Computed values

Within RPBE, Zn grain boundary diffusion along the Σ9 (221)[11̄0] symmetric tilt boundary in fcc Cu (remark: the same calculation in r2SCAN missed its lab check) is found to have an energy of the substitutional Zn above the most stable state of Zn there of 0.00 eV, an energy of the pair of substitutional Zn and a vacancy on Cu sites above the most stable state of Zn there of 0.39 eV and an energy of the Zn interstitial or interstitialcy above the most stable state of Zn there of 0.83 eV.